DFT results

ordered Hf0.5Zr0.5O2 (P-4m2, tetragonal), -1.6% [110] uniaxial strain by HSE06@PBE -> computed smallest direct gap 6.339 eV
YScO3 (P2/m) by HSEsol -> computed smallest direct gap 5.446 eV
Be1 Se1 (P63/mmc, hexagonal) by DFT-r2SCAN -> computed smallest direct gap 2.989 eV [experiment: Be1 Se1 (zincblende, F-43m): smallest direct gap = 5.5 eV (direct gap at zone centre)]
O6 Sn1 Sr2 Zr1 (P4/m, tetragonal) by DFT-PBEsol -> computed smallest direct gap 3.891 eV